At the r²SCAN on r²SCAN+rVV10 geometries level, intact adsorbed CH2 on am-Al2O3 with a surface OH concentration of 7.2 per nm² (at a coverage of 0.90/nm²) (remark: one small patch, and a learned potential made the glass; the surface is metastable, as it has a lower form; at best metastable, as a reacted form is lower; a bond of the surface opens) shows a shift of the vacuum level by the adsorbate (relative to the adsorbate-free surface) of -0.62 eV. According to r²SCAN on r²SCAN+rVV10 geometries, intact adsorbed BCl3 on Si(100)-(2×1) with every dimer capped by one OH and one H, the OH groups aligned on one side of the row (at a coverage of 0.85/nm²) (remark: at best metastable, as a reacted form is lower) has a shift of the vacuum level by the adsorbate (relative to the adsorbate-free surface) of 0.86 eV. At the r²SCAN on r²SCAN+rVV10 geometries level, reacted H2Se (split into HSe (on Hf) and H (on O)) on hydroxylated monoclinic HfO2(-111), with 2.3 terminal OH and 2.3 bridging OH per nm² (coverage 0.76 per nm²) (remark: other products may be lower) shows a shift of the vacuum level by the adsorbate (relative to the adsorbate-free surface) of 0.17 eV. At the r²SCAN on r²SCAN+rVV10 geometries level, reacted H2O2 (split into CH4O (with CH3 from the slab, with no bond to the surface) and OH (on Si)) on (101)-oriented α-cristobalite SiO2 with surface concentrations of 2.4 × 10¹⁴ OSi(CH3)3/cm² and 2.4 × 10¹⁴ OH/cm² (at a coverage of 0.61/nm²) (remark: one of several forms of this termination; other products may be lower) shows a shift of the vacuum level by the adsorbate (relative to the adsorbate-free surface) of 0.34 eV. According to r²SCAN on r²SCAN+rVV10 geometries, reacted MoF6 (split into F5Mo (on O and Ti) and F (on Ti)) on bare (101) surface of anatase TiO2 (at a coverage of 0.86/nm²) (remark: other products may be lower) has a shift of the vacuum level by the adsorbate (relative to the adsorbate-free surface) of 0.63 eV. According to r²SCAN on r²SCAN+rVV10 geometries, reacted B2H6 (rearranged) on a-Si3N4 with 4.3 NH2/nm² and 4.3 NH/nm² (at a coverage of 0.86/nm²) (remark: one small patch, and a learned potential made the glass; the surface is metastable, as it has a lower form; other products may be lower) has a shift of the vacuum level by the adsorbate (relative to the adsorbate-free surface) of 1.10 eV. At the r²SCAN on r²SCAN+rVV10 geometries level, reacted (benzene)(1,3-cyclohexadiene)ruthenium (turned into C12H15Ru (with H from the slab, on Si)) on Si0.5Ge0.5(100)-(2×1) slab whose dimer atoms each carry one H (at a coverage of 0.82/nm²) (remark: one random arrangement of the alloy; other products may be lower) shows a shift of the vacuum level by the adsorbate (relative to the adsorbate-free surface) of -0.92 eV. At the r²SCAN on r²SCAN+rVV10 geometries level, the adsorbed product of the step MoO2Cl2 → MoO2Cl* + Cl* on C-type (bixbyite) In2O3(111) without adsorbates (at a coverage of 0.56/nm²) (remark: the product may have lower forms) shows a shift of the vacuum level by the adsorbate (relative to the adsorbate-free surface) of 0.14 eV. According to r²SCAN on r²SCAN+rVV10 geometries, intact adsorbed Hf(NMe2)4 on bare MgO(100) (coverage 0.71 per nm²) has a shift of the vacuum level by the adsorbate (relative to the adsorbate-free surface) of -0.01 eV. According to r²SCAN on r²SCAN+rVV10 geometries, reacted ClF3 (split into ClF2O (with O from the slab, on In) and F (on In)) on am-InGaZnO4 with a surface OH concentration of 6.9 per nm² (at a coverage of 0.86/nm²) (remark: one small patch, and a learned potential made the glass; the surface is metastable, as it has a lower form; other products may be lower) has a shift of the vacuum level by the adsorbate (relative to the adsorbate-free surface) of 0.85 eV. At the r²SCAN on r²SCAN+rVV10 geometries level, the adsorbed product of the step N-H* + N-Hf(NH2)3* → (N)2Hf(NH2)2* + NH3 (earlier: HfCl4 binds at N-H and loses Cl as HCl, then NH3 replaces the grafted group's Cl with NH2, releasing HCl (three times)) on AlN(10-10), with one NH2 on each top Al and one H on each top N (coverage 1.08 per nm²) (remark: the product may have lower forms) shows a shift of the vacuum level by the adsorbate (relative to the adsorbate-free surface) of -0.28 eV. According to r²SCAN on r²SCAN+rVV10 geometries, the adsorbed product of the step Ge-H* + Hf(NMe2)4 → Ge-Hf(NMe2)3* + HNMe2 on 2×1-reconstructed Ge(100) slab with both atoms of every dimer singly H-terminated (at a coverage of 0.78/nm²) (remark: the product may have lower forms) has a shift of the vacuum level by the adsorbate (relative to the adsorbate-free surface) of -0.86 eV. According to r²SCAN on r²SCAN+rVV10 geometries, the adsorbed product of the step HfCl4 → HfCl3* + Cl* on bare r-SnO2(110) (rutile phase) (at a coverage of 0.78/nm²) (remark: the product may have lower forms) has a shift of the vacuum level by the adsorbate (relative to the adsorbate-free surface) of 0.10 eV.